trigonal CdZn2S2Se (No. 156) by PBEsol => computed lowest direct band-gap energy E_dir 1.236 eV
HfZrTiSe6, freestanding sheet by PBEsol (remark: doubtful: the gap is so narrow that the bands may be crossed or inverted) => computed lowest direct band-gap energy E_dir 0.576 eV
monoclinic Pb4Zn2SeTe5 (No. 6) by PBEsol => computed lowest direct band-gap energy E_dir 0.865 eV
orthorhombic Si2As2O (No. 36) by HSE06@PBE => computed lowest direct band-gap energy E_dir 1.859 eV
tetragonal PbSn4Te5 (No. 139), +1% [100] uniaxial strain by rSCAN => computed lowest direct band-gap energy E_dir 0.299 eV
Ag3Cl2Br (P-6m2), on the lattice of Na3Cl2Br by HSE06 => computed lowest direct band-gap energy E_dir 2.075 eV
rhombohedral YZnGaO4 (No. 160), -1.6% (10-10) biaxial strain by BLYP => computed lowest direct band-gap energy E_dir 2.715 eV
K2TeI6 (Fm-3m) by HSE06@PBE => computed lowest direct band-gap energy E_dir 2.183 eV